Calculated properties

monoclinic HfO2 (P21/c), Nb on Hf's site next to Y on Hf's site, charge +1, spin 1/2, about C1 symmetry, nucleus: O with 1 Nb at 1.88 Å, 1 Hf at 2.20 Å and 1 Y at 2.23 Å, 2.88 Å from the atom with the most spin by HSE06 -> principal ¹⁷O hyperfine value (smallest in size) -0.30 MHz, principal ¹⁷O hyperfine value (middle in size) -0.58 MHz, principal ¹⁷O hyperfine value (largest in size) -10.3 MHz, core-polarization part of the isotropic ¹⁷O hyperfine coupling 2.65 MHz
magnesia (MgO), titanium–gallium defect pair (Ti_Mg–Ga_Mg), charge -1, spin 1, about C2v symmetry, nucleus: O with 5 Mg at 2.05 to 2.15 Å and 1 Ga at 2.18 Å, 4.56 Å from the atom with the most spin, mean of 2 alike by HSE06 -> principal ¹⁷O hyperfine value (smallest in size) 5.56 MHz, principal ¹⁷O hyperfine value (middle in size) 5.60 MHz, principal ¹⁷O hyperfine value (largest in size) 7.24 MHz, core-polarization part of the isotropic ¹⁷O hyperfine coupling -0.43 MHz
m-zirconium dioxide, molybdenum substituting for zirconium, charge -1, spin 3/2, about C1 symmetry, nucleus: O with 2 Zr at 2.04 to 2.12 Å and 1 Mo at 2.12 Å, 2.12 Å from the atom with the most spin by HSE06 -> principal ¹⁷O hyperfine value (smallest in size) 0.33 MHz, principal ¹⁷O hyperfine value (middle in size) 2.01 MHz, principal ¹⁷O hyperfine value (largest in size) 4.86 MHz, core-polarization part of the isotropic ¹⁷O hyperfine coupling 0.77 MHz
bixbyite indium(III) oxide (Ia3̄), oxygen–tin defect pair (Oᵢ–Sn_In), charge 0, spin 1/2, on the In site with 6 O at a mean 2.19 Å, about C1 symmetry, nucleus: O with 1 Sn at 2.04 Å, 1 In at 2.11 Å and 1 O at 2.14 Å, part of the defect and with the most spin by HSE06 (remark: this charge is never the stable one) -> principal ¹⁷O hyperfine value (smallest in size) 52.6 MHz, principal ¹⁷O hyperfine value (middle in size) 54.6 MHz, principal ¹⁷O hyperfine value (largest in size) -234 MHz, core-polarization part of the isotropic ¹⁷O hyperfine coupling 83.2 MHz
theta-Al2O3 (C2/m), Hf on Al's site next to a vacancy of Al, charge +1, spin 3/2, on the Al site with 4 O at a mean 1.77 Å and the Al site with 4 O at a mean 1.77 Å, about Cs symmetry, nucleus: O with 3 Al at 1.77 to 1.97 Å, 3.81 Å from the atom with the most spin by HSE06 (remark: the ground state is unsure) -> principal ¹⁷O hyperfine value (smallest in size) -4.43 MHz, principal ¹⁷O hyperfine value (middle in size) -4.57 MHz, principal ¹⁷O hyperfine value (largest in size) -40.9 MHz, core-polarization part of the isotropic ¹⁷O hyperfine coupling 10.1 MHz
hexagonal La2O3 (P-3m1), N on O's site next to N on O's site, charge +1, spin 1/2, on the O site with 6 La at a mean 2.73 Å and the O site with 4 La at a mean 2.39 Å, about Cs symmetry, nucleus: O with 4 La at 2.36 to 2.46 Å, 4.8 Å from the atom with the most spin by HSE06 (remark: this charge is never the stable one) -> principal ¹⁷O hyperfine value (smallest in size) -2.37 MHz, principal ¹⁷O hyperfine value (middle in size) -2.42 MHz, principal ¹⁷O hyperfine value (largest in size) -4.91 MHz, core-polarization part of the isotropic ¹⁷O hyperfine coupling 0.61 MHz
rutile SnO2 (P42/mnm), N on O's site next to Sb on Sn's site, charge +1, spin 1/2, about Cs symmetry, nucleus: O with 1 Sb at 2.00 Å and 2 Sn at 2.12 Å, 2.85 Å from the atom with the most spin, mean of 2 alike by HSE06 -> principal ¹⁷O hyperfine value (smallest in size) 0.00 MHz, principal ¹⁷O hyperfine value (middle in size) 0.51 MHz, principal ¹⁷O hyperfine value (largest in size) -9.83 MHz, core-polarization part of the isotropic ¹⁷O hyperfine coupling 2.30 MHz
hafnon (hafnium orthosilicate), silicon–silicon defect pair (Si_Hf–Si_Hf), charge +3, spin 3/2, about C1 symmetry, nucleus: O with 1 Si at 1.64 Å and 2 Hf at 2.15 to 2.22 Å, 4.43 Å from the atom with the most spin by HSE06 -> principal ¹⁷O hyperfine value (smallest in size) -0.03 MHz, principal ¹⁷O hyperfine value (middle in size) -0.13 MHz, principal ¹⁷O hyperfine value (largest in size) -11.6 MHz, core-polarization part of the isotropic ¹⁷O hyperfine coupling 3.09 MHz